First-principles data

Crystal & System & Functional & Remark & Result \\
\hline
aqueous-phase silicon–nitrogen bond hydrolysis assisted by H2SO4 in silicon nitride modeled as the Si(OH)3-NHSiH3 cluster & reactants plus 3 explicit H2O, preformed etchant complex conc. 1 M, associative mechanism & PBE0-D3(BJ)/SMD//B3LYP-D4 & this method missed its lab check & Gibbs energy of the reactant complex relative to the separated reactants (25 °C) 2.1 kJ/mol \\
Si–N bond scission by NH4⁺/HF2⁻ in water for the Si(NH2)2F-NHSiH3 cluster model of silicon nitride & reactants plus 3 explicit H2O, preformed etchant complex conc. 1 M, associative mechanism & PBE0-D3(BJ)/SMD//B3LYP-D4 & this method missed its lab check & Gibbs energy of the reactant complex relative to the separated reactants (25 °C) 17.8 kJ/mol; Gibbs energy of the second intermediate relative to the separated reactants (adduct, 25 °C) -24.2 kJ/mol; Gibbs energy of the third transition state relative to the separated reactants (Si-O forms, 25 °C) -1.8 kJ/mol; Gibbs energy of the third intermediate relative to the separated reactants (adduct, 25 °C) -46.9 kJ/mol \\
Si-C bond breaking by aqueous N(CH3)4⁺ OH⁻ etchant in the Si(OH)F2-CH3 cluster model of low-k carbon-doped oxide & reactants plus 3 explicit H2O, preformed etchant complex conc. 1 M, associative mechanism & ωB97M-V/SMD//B3LYP-D4 & this method missed its lab check & Gibbs energy of the reactant complex relative to the separated reactants (25 °C) -31.3 kJ/mol; Gibbs energy of the first transition state relative to the separated reactants (Si-O forms and 2 H transfers, 25 °C) 32.3 kJ/mol; Gibbs energy of the intermediate relative to the separated reactants (adduct, 25 °C) -33.1 kJ/mol; Gibbs energy of the second transition state relative to the separated reactants (Si-C breaks and H transfer, 25 °C) 107.6 kJ/mol; Gibbs energy of the product complex relative to the separated reactants (25 °C) -137.2 kJ/mol \\
wet-etch step in which HF and H3O⁺ in water jointly break the In-N bond of the InN cluster model In(OH)F(H2O)-NHIn(OH)2(H2O) & extra explicit H2O: 3, etchant: 1 mol/L, preassociated, pathway: metal binds incoming ligand first & ωB97M-V/C-PCM//B3LYP-D4 & this method missed its lab check; includes the metal's uptake of water; the metal may hold too few waters; forms with a further bridge, which can be much lower, were left out & Gibbs energy of the reactant complex relative to the separated reactants (25 °C) -141.1 kJ/mol; Gibbs energy of the second transition state relative to the separated reactants (In-O forms, In-N breaks and H transfer, 25 °C) -92.2 kJ/mol; Gibbs energy of the product complex relative to the separated reactants (25 °C) -195.5 kJ/mol \\
Ge wet-etch step modeled by Ge-Ge cleavage of the Ge(GeH3)(OH)2-GeH3 cluster with HF in water & 6 added explicit waters, c(etchant) = 1 mol/L, along the associative path & ωB97M-V/SMD//B3LYP-D4 & this method missed its lab check & Gibbs energy of the reactant complex relative to the separated reactants (25 °C) 17.0 kJ/mol; Gibbs energy of the first transition state relative to the separated reactants (Ge-F forms, 25 °C) 62.7 kJ/mol; Gibbs energy of the first intermediate relative to the separated reactants (adduct, 25 °C) 50.9 kJ/mol; Gibbs energy of the second transition state relative to the separated reactants (Ge-Ge breaks, 25 °C) 125.0 kJ/mol; Gibbs energy of the second intermediate relative to the separated reactants (with the bond broken and a new group on the center, 25 °C) 120.0 kJ/mol; Gibbs energy of the product complex relative to the separated reactants (25 °C) -2.7 kJ/mol \\
aqueous oxidation of the Si-Si bond of SiH2-SiH2 in the ring SiH2(SiH2)4 (a cluster model of amorphous silicon) by peracetic acid & 1 M etchant, +3 explicit H2O, multi-step oxidation & PBE0-D3(BJ)/SMD//B3LYP-D4 & this method missed its lab check & Gibbs energy of the reactant complex relative to the separated reactants (25 °C) 24.9 kJ/mol; Gibbs energy of the intermediate relative to the separated reactants (adduct, 25 °C) 90.0 kJ/mol; Gibbs energy of the second transition state relative to the separated reactants (Si-O forms, Si-Si breaks, O-O breaks and H transfer, 25 °C) 99.2 kJ/mol; Gibbs energy of the product complex relative to the separated reactants (25 °C) -446.7 kJ/mol \\
F⁻-induced Si–O bond scission in Si(CH3)(OH)2–OSiH3 (low-k SiCOH cluster model) in aqueous solution & no further explicit waters, etchant at 1 mol/L, associative path & PBE0-D3(BJ)/SMD//B3LYP-D4 & this method missed its lab check; with so few waters the separated reactants lie too high, so the etchant seems too reactive & Gibbs energy of the reactant complex relative to the separated reactants (25 °C) -42.2 kJ/mol; Gibbs energy of the first transition state relative to the separated reactants (Si-F forms, 25 °C) -5.5 kJ/mol; Gibbs energy of the intermediate relative to the separated reactants (adduct, 25 °C) -27.1 kJ/mol; Gibbs energy of the second transition state relative to the separated reactants (Si-O breaks, 25 °C) -3.0 kJ/mol; Gibbs energy of the product complex relative to the separated reactants (25 °C) -33.9 kJ/mol \\
aqueous Si(OH)F2-OSiH3 + OH⁻ reaction (Si–O cleavage, SiO2 cluster model) & no further explicit waters, etchant at 1 mol/L, associative path & ωB97M-V/C-PCM//B3LYP-D4 & this method missed its lab check; with so few waters the separated reactants lie too high, so the etchant seems too reactive & Gibbs energy of the reactant complex relative to the separated reactants (25 °C) -107.3 kJ/mol; Gibbs energy of the first transition state relative to the separated reactants (Si-O forms and H transfer, 25 °C) -40.4 kJ/mol; Gibbs energy of the intermediate relative to the separated reactants (adduct, 25 °C) -139.4 kJ/mol; Gibbs energy of the second transition state relative to the separated reactants (Si-O breaks, 25 °C) -73.0 kJ/mol; Gibbs energy of the product complex relative to the separated reactants (25 °C) -99.7 kJ/mol \\
Ge-H bond oxidation by CH3CO3H with HF in aqueous solution, Ge(SiH3)3-H cluster model of SiGe & 3 additional explicit water molecules, 1 M preassociated etchant, single-step oxidation & LC-ωPBE-D3(BJ)/SMD//B3LYP-D4 & this method missed its lab check & Gibbs energy of the reactant complex relative to the separated reactants (25 °C) 18.2 kJ/mol; Gibbs energy of the transition state relative to the separated reactants (Ge-O forms, H-O forms, Ge-H breaks and O-O breaks, 25 °C) 145.3 kJ/mol; Gibbs energy of the product complex relative to the separated reactants (25 °C) -339.0 kJ/mol \\
aqueous oxidation of the Ge-Ge bond of Ge(OGeH3)2(GeH3)-GeH3 (a cluster model of germanium under its native oxide) by peracetic acid & 1 M etchant, +3 explicit H2O, multi-step oxidation & ωB97M-V/C-PCM//B3LYP-D4 & this method missed its lab check & Gibbs energy of the reactant complex relative to the separated reactants (25 °C) 25.1 kJ/mol; Gibbs energy of the first transition state relative to the separated reactants (Ge-O forms and 4 H transfers, 25 °C) 83.8 kJ/mol; Gibbs energy of the intermediate relative to the separated reactants (adduct, 25 °C) 42.0 kJ/mol; Gibbs energy of the product complex relative to the separated reactants (25 °C) -347.5 kJ/mol \\
aqueous Zn-Se scission with HBr as the etching species (Zn(OH)(H2O)2-SeH cluster for ZnSe) & extra explicit H2O: 3, etchant: 1 mol/L, preassociated, pathway: metal binds incoming ligand first & ωB97M-V/SMD//B3LYP-D4 & this method missed its lab check; includes the metal's uptake of water; the metal may hold too few waters & Gibbs energy of the reactant complex relative to the separated reactants (25 °C) -58.6 kJ/mol; Gibbs energy of the first transition state relative to the separated reactants (Zn-Br forms, 25 °C) -48.6 kJ/mol; Gibbs energy of the intermediate relative to the separated reactants (with the bond whole and a new group other than water on the metal, 25 °C) -77.8 kJ/mol; Gibbs energy of the second transition state relative to the separated reactants (Zn-Se breaks, 25 °C) -29.5 kJ/mol; Gibbs energy of the product complex relative to the separated reactants (25 °C) -39.3 kJ/mol \\
the aqueous cleavage of the Si-H bond of Si(SiH3)2(OH)-H (a cluster model of silicon) by F⁻ with NH4⁺ & 3 further explicit waters, etchant at 1 mol/L, its parts already together, associative path & r2SCAN-D4/SMD//B3LYP-D4 & this method missed its lab check & Gibbs energy of the reactant complex relative to the separated reactants (25 °C) 11.7 kJ/mol; Gibbs energy of the first transition state relative to the separated reactants (Si-F forms, 25 °C) 39.0 kJ/mol; Gibbs energy of the intermediate relative to the separated reactants (adduct, 25 °C) 34.5 kJ/mol; Gibbs energy of the second transition state relative to the separated reactants (Si-H breaks and H transfer, 25 °C) 52.7 kJ/mol; Gibbs energy of the product complex relative to the separated reactants (25 °C) -55.2 kJ/mol \\
Si-N bond breaking in silicon nitride (modeled by the cluster Si(NH2)2(OH)-N(SiH3)2) by an aqueous etchant of HF plus HCl & reactants plus 3 explicit H2O, preformed etchant complex conc. 1 M, associative mechanism & PBE0-D3(BJ)/SMD//B3LYP-D4 & this method missed its lab check & Gibbs energy of the reactant complex relative to the separated reactants (25 °C) -29.2 kJ/mol; Gibbs energy of the first transition state relative to the separated reactants (Si-F forms and H transfer, 25 °C) -5.9 kJ/mol; Gibbs energy of the first intermediate relative to the separated reactants (adduct, 25 °C) -41.0 kJ/mol; Gibbs energy of the second intermediate relative to the separated reactants (adduct, 25 °C) -91.8 kJ/mol; Gibbs energy of the third transition state relative to the separated reactants (Si-O forms, 25 °C) -76.1 kJ/mol; Gibbs energy of the third intermediate relative to the separated reactants (adduct, 25 °C) -93.5 kJ/mol \\
HF-mediated aqueous cleavage, with H3O⁺, of the Si-Si bond of Si(OH)2-Si on a cage edge, in a ten-atom silicon cluster model capped with H mimicking a (100) face & reactants plus 3 explicit H2O, preformed etchant complex conc. 1 M, associative mechanism & LC-ωPBE-D3(BJ)/SMD//B3LYP-D4 & this method missed its lab check & Gibbs energy of the reactant complex relative to the separated reactants (25 °C) 24.2 kJ/mol; Gibbs energy of the first transition state relative to the separated reactants (Si-F forms and 2 H transfers, 25 °C) 81.1 kJ/mol; Gibbs energy of the intermediate relative to the separated reactants (adduct, 25 °C) 77.5 kJ/mol; Gibbs energy of the second transition state relative to the separated reactants (Si-Si breaks and 3 H transfers, 25 °C) 105.4 kJ/mol; Gibbs energy of the product complex relative to the separated reactants (25 °C) -66.2 kJ/mol \\
aqueous reaction in which a water molecule, assisted by HF, cleaves the Si-Cl bond of SiCl2(OH)-Cl & 3 added explicit waters, c(etchant) = 1 mol/L, along the associative path & LC-ωPBE-D3(BJ)/SMD//B3LYP-D4 & this method missed its lab check & Gibbs energy of the reactant complex relative to the separated reactants (25 °C) 14.3 kJ/mol \\
wet hydrolysis step breaking the Si–C bond of Si(OH)3–CH2F, a low-k film cluster model with or without prior plasma exposure & extra explicit H2O: 3, medium: pure water, mechanism: associative & DLPNO-CCSD(T)/CBS//B3LYP-D4 plus ωB97M-V/SMD solvation & this method missed its lab check & Gibbs energy of the reactant complex relative to the separated reactants (25 °C) 12.2 kJ/mol; Gibbs energy of the intermediate relative to the separated reactants (adduct, 25 °C) 92.8 kJ/mol; Gibbs energy of the second transition state relative to the separated reactants (Si-C breaks and 2 H transfers, 25 °C) 189.0 kJ/mol; Gibbs energy of the product complex relative to the separated reactants (25 °C) -98.3 kJ/mol \\
aqueous-phase silicon–nitrogen bond hydrolysis assisted by H3PO4 in silicon nitride modeled as the Si(OH)3-NHSiF3 cluster & 3 added explicit waters, c(etchant) = 1 mol/L, along the associative path & PBE0-D3(BJ)/SMD//B3LYP-D4 & this method missed its lab check & Gibbs energy of the reactant complex relative to the separated reactants (25 °C) 7.2 kJ/mol; Gibbs energy of the first transition state relative to the separated reactants (Si-O forms and H transfer, 25 °C) 71.5 kJ/mol; Gibbs energy of the first intermediate relative to the separated reactants (adduct, 25 °C) 58.4 kJ/mol; Gibbs energy of the second intermediate relative to the separated reactants (adduct, 25 °C) 47.1 kJ/mol; Gibbs energy of the product complex relative to the separated reactants (25 °C) -5.1 kJ/mol \\
acid-hydrolytic rupture of the Si–N linkage of Si(NH2)3-NH2 (a molecular model of silicon nitride) by H3O⁺ in aqueous media & with 1 more explicit water and 1 M etchant, adduct-forming associative path & PBE0-D3(BJ)/SMD//B3LYP-D4 & this method missed its lab check; with so few waters the separated reactants lie too high, so the etchant seems too reactive & Gibbs energy of the reactant complex relative to the separated reactants (25 °C) -57.2 kJ/mol; Gibbs energy of the first transition state relative to the separated reactants (Si-O forms, 25 °C) -25.7 kJ/mol; Gibbs energy of the first intermediate relative to the separated reactants (adduct, 25 °C) -33.2 kJ/mol; Gibbs energy of the second transition state relative to the separated reactants (2 H transfers, 25 °C) -29.7 kJ/mol; Gibbs energy of the second intermediate relative to the separated reactants (adduct, 25 °C) -114.6 kJ/mol; Gibbs energy of the third transition state relative to the separated reactants (Si-N breaks, 25 °C) -79.0 kJ/mol \\
cleavage of the Si-N bond in Si(NH2)3-NH2 (a Si3N4 model cluster) by aqueous F⁻ & with 1 more explicit water and 1 M etchant, adduct-forming associative path & ωB97M-V/C-PCM//B3LYP-D4 & this method missed its lab check; with so few waters the separated reactants lie too high, so the etchant seems too reactive & Gibbs energy of the reactant complex relative to the separated reactants (25 °C) 22.3 kJ/mol; Gibbs energy of the first transition state relative to the separated reactants (Si-F forms, 25 °C) 46.4 kJ/mol; Gibbs energy of the first intermediate relative to the separated reactants (adduct, 25 °C) 27.9 kJ/mol; Gibbs energy of the second transition state relative to the separated reactants (H transfer, 25 °C) 37.7 kJ/mol; Gibbs energy of the second intermediate relative to the separated reactants (adduct, 25 °C) 45.4 kJ/mol; Gibbs energy of the third transition state relative to the separated reactants (Si-N breaks, 25 °C) 71.1 kJ/mol \\
aqueous oxidation of the Si-Ge bond of SiH-Ge at a corner of a ten-atom cage cut from silicon and capped with H, as on a (111) face, with Si elsewhere (a cluster model of SiGe) by peracetic acid & extra explicit H2O: 3, etchant: 1 mol/L, mechanism: one-step oxidation & LC-ωPBE-D3(BJ)/SMD//B3LYP-D4 & this method missed its lab check & Gibbs energy of the reactant complex relative to the separated reactants (25 °C) 20.8 kJ/mol; Gibbs energy of the transition state relative to the separated reactants (Si-O forms, Ge-O forms, Si-Ge breaks, O-O breaks and H transfer, 25 °C) 140.9 kJ/mol; Gibbs energy of the product complex relative to the separated reactants (25 °C) -372.5 kJ/mol \\
aqueous oxidation of the Si-Ge bond of SiH2-Ge on an edge of a ten-atom cage cut from silicon and capped with H, as on a (100) face, with Si elsewhere (a cluster model of SiGe) by H2O2 & 1 M etchant, +3 explicit H2O, multi-step oxidation & PBE0-D3(BJ)/SMD//B3LYP-D4 & this method missed its lab check & Gibbs energy of the reactant complex relative to the separated reactants (25 °C) 25.0 kJ/mol; Gibbs energy of the intermediate relative to the separated reactants (adduct, 25 °C) 94.6 kJ/mol; Gibbs energy of the second transition state relative to the separated reactants (Ge-O forms, Si-Ge breaks, O-O breaks and 2 H transfers, 25 °C) 103.0 kJ/mol; Gibbs energy of the product complex relative to the separated reactants (25 °C) -358.8 kJ/mol \\
aqueous oxidation of the Ge-Si bond of GeH2-Si on an edge of a ten-atom cage cut from silicon and capped with H, as on a (100) face, with Si elsewhere (a cluster model of SiGe) by peracetic acid & 1 M etchant, +3 explicit H2O, multi-step oxidation & LC-ωPBE-D3(BJ)/SMD//B3LYP-D4 & this method missed its lab check & Gibbs energy of the reactant complex relative to the separated reactants (25 °C) 20.3 kJ/mol; Gibbs energy of the first transition state relative to the separated reactants (Si-O forms, 25 °C) 107.5 kJ/mol; Gibbs energy of the intermediate relative to the separated reactants (with the bond whole, 25 °C) 105.3 kJ/mol; Gibbs energy of the second transition state relative to the separated reactants (Ge-O forms, Ge-Si breaks, O-O breaks and H transfer, 25 °C) 131.7 kJ/mol; Gibbs energy of the product complex relative to the separated reactants (25 °C) -374.4 kJ/mol \\